First-principles data

Calculations on the zinc–germanium complex (Zn_Si–Ge_Si) in c-Si (charge +1, spin 3/2, about C3v symmetry, nucleus: Si with 4 Si at 2.36 Å, 5.92 Å from the atom with the most spin, mean of 3 alike) with PBEsol on HSE06 geometries (remark: the ground state is unsure; probably depends on the cell's size; sensitive to the k-mesh; the isotropic part lacks core polarization) yield an isotropic ²⁹Si hyperfine coupling a of -2.64 MHz and an axial ²⁹Si hyperfine coupling b (A∥ = a + 2b) of -1.27 MHz.